## Ti3Se4 (C2/m), (110) surface, 16.6 Å film
DFT-PBEsol results
work function: 4.49 eV

## BaSrLaTaO₆ (Cm)
MS0 results
volume per atom: 15.7 Å3/atom

## Y2ScCu3 (P4/mmm), neutral Y vacancy, 24-atom cell, from the pure elements
DFT (LDA) results
remark: doubtful: it includes the strain energy of another functional's geometry
E_form: 2.28 eV

## VFePtPd (I4̄m2), neutral Pt vacancy, 32-atom host supercell
DFT-PBEsol results
remark: doubtful
mean density of states in a window of roughly ±0.4 eV centred on E_F: 0.953 states/eV per atom
DOS spin polarization near E_F: -55.36 %
net spin magnetisation per cell: 11.19 Bohr magnetons
largest atomic spin magnetic moment: 2.616 Bohr magnetons

## corundum-type dititanium trioxide, substitutional Pd impurity at the Ti site, on 1 of 16 sublattice sites
DFT-PBEsol results
energy of substitution: 4.77 eV

## Ga₄TeSeS₂ (Pm)
GW (G₀W₀@r2SCAN) results
calculated electronic band gap: 2.13 eV

## YScO₂ (R3̄m), neutral Y-on-Sc antisite defect, 28-atom cell, chemical potentials of the pure elements
DFT-HSE06 results
remark: doubtful: it includes the strain energy of another functional's geometry
E_form: 0.20 eV

## Zr₂VAl₃ (R3̄m)
DFT (LDA) results
mean density of states in a window of roughly ±0.4 eV centred on E_F: 0.911 states/eV per atom

## bcc elemental tantalum
DFT-PBEsol results
mean density of states in a window of roughly ±0.4 eV centred on E_F: 1.336 states/eV per atom
G_Hill: 64.17 GPa
Young's modulus (Voigt–Reuss–Hill average): 174.3 GPa
C11: 277.3 GPa
C12: 169.3 GPa
C44: 72.02 GPa
experimental value: shear modulus = 69.04 GPa (averaged experimental value referred to 0 K), Young's modulus = 188 GPa (polycrystal, powder metallurgy, read from smoothed curve), C11 = 267 GPa (single crystal, 300 K), C12 = 158 GPa (bcc, single crystal), C44 = 81.8 GPa (bcc, single crystal, 300 K, adiabatic)

## iron thiochromite (FeCr₂S₄) (C2/m), (0 0 1) facet, 15.3 Å slab
DFT-HSE06 results
remark: doubtful: it includes the strain energy of another functional's geometry
surface energy γ: -2.64 J/m^2

## YMoN3 (Ama2), (100) surface, 11.2 Å film
DFT-HSE06 results
E_vac − E_VBM: 5.11 eV

## Y₆CuBi₂ (P31m), neutral Bi-on-Y antisite defect (11-fold site), 27-atom host supercell
DFT-HSE06 results
mean density of states in a window of roughly ±0.4 eV centred on E_F: 0.583 states/eV per atom
DOS spin polarization near E_F: 11.91 %
net spin magnetisation per cell: 10.55 Bohr magnetons
largest atomic spin magnetic moment: 0.465 Bohr magnetons

## FePtSb₆ (C2/m), substitutional Ir impurity at the Pt site, on 1 of 4 sublattice sites
MS1 results
remark: doubtful: the moment doesn't fit the electron count, so bands are partly filled on this k-mesh
net spin magnetisation per cell: 0.749 Bohr magnetons
largest atomic spin magnetic moment: 0.504 Bohr magnetons

## La₅Y₃Bi₄As₂Te₂ (Cm)
DFT-r2SCAN results
theoretical density: 7.042 g cm⁻³
mean nearest-neighbor separation: 3.119 Å
a-axis lattice constant: 15.62 Å
unit-cell edge length b: 9.001 Å
unit cell dimension c: 9.032 Å
cell angle beta (conventional cell): 125.1 deg

## Y₂Rh₂Zn (C2/c)
r2SCAN+rVV10 results
ΔE_f: -0.78 eV per atom

## Mn₂FeGaC (P2/m)
PBEsol+DMFT results
largest persistent d-electron local moment in the paramagnet: 2.517 Bohr magnetons
max. d-shell μ_inst: 2.975 Bohr magnetons

## RhSbO4 (P21/c), (010) surface, 9.2 Å film
DFT-HSE06 results
E_vac − E_VBM: 7.51 eV

## Hf₃SiC (Cmcm), (1 1 0) facet, 13.0 Å slab
DFT-PBEsol results
mean density of states in a window of roughly ±0.2 eV centred on E_F: 0.614 states/eV per atom

## Mg₄RhGa (I4/mcm), neutral Rh vacancy, 24-atom cell, chemical potentials of the pure elements
mBEEF results
remark: doubtful: it includes the strain energy of another functional's geometry
E_form: 2.48 eV

## MgSn₂ZnO₄ (Pm), substitutional N impurity at the O site (site 1 of 4), on 1 of 16 sublattice sites
r2SCAN+D3(BJ) results
a-axis lattice constant: 4.054 Å
unit-cell edge length b: 4.032 Å
unit cell dimension c: 6.981 Å
average of the 4 shortest interatomic distances from the doping site: 2.128 Å
volume change per atom: 0.179 %

## CrPt4 (I4/m)
DFT-r2SCAN results
net spin moment: 0.57 μB per atom

## barium boride (BaB₆) (Pm3̄m), neutral Ba self-interstitial, 56-atom supercell, Ba-rich conditions
DFT-HSE06 results
remark: doubtful: it includes the strain energy of another functional's geometry
E_form: 9.83 eV

## Ti₃Ir₂NiGaSi₂ (Amm2)
DFT-PBEsol results
aggregate compressional wave velocity V_P: 5.858 km s⁻¹
v_t (polycrystal): 3.092 km s⁻¹
θ_D from the mean sound velocity: 428.6 K

## Sr2CaCu2 (P4/mbm), Y substituting for Ca, 1 in 6
DFT-r2SCAN results
mean density of states in a window of roughly ±0.4 eV centred on E_F: 0.650 states/eV per atom

## K₂TaNbO₆ (I4mm), substitutional Hf impurity at the Nb site, on 1 of 4 sublattice sites
DFT-PBEsol results
remark: doubtful
net spin magnetisation per cell: 0.426 Bohr magnetons
largest atomic spin magnetic moment: 0.022 Bohr magnetons

## Rb2Hg3Sn2S8 (P-1)
HISS+SOC results
volume per atom: 30.1 Å3/atom

## ZrNi₃Zn₂ (P3̄m1)
MACE-MPA-0 (machine-learned potential) results
C44: 21.12 GPa
Hill-averaged Poisson ratio: 0.422
aggregate compressional wave velocity V_P: 4.514 km s⁻¹
v_t (polycrystal): 1.661 km s⁻¹
θ_D from the mean sound velocity: 235.1 K

## Ta₆Al₇ (R3̄m), (101̄1) facet, 8.7 Å slab
DFT-HSE06 results
work function: 3.98 eV

## MgCdZn₄O₆ (C2/m), (1 0 0) facet, 13.0 Å slab
WC results
electron affinity (EA): 4.51 eV

## Sr₄Bi₂O (I4mm), (1 0 0) facet, 7.5 Å slab
DFT (LDA) results
work function: 2.54 eV

## Sc8C3N (R-3m), neutral C vacancy, 24-atom cell
r2SCAN+rVV10 results
mean density of states in a window of roughly ±0.4 eV centred on E_F: 0.711 states/eV per atom

## K₃InCl₆ (R3̄), neutral Cu interstitial defect, 30-atom cell, chemical potentials of the pure elements
DFT-r2SCAN results
E_form: 1.86 eV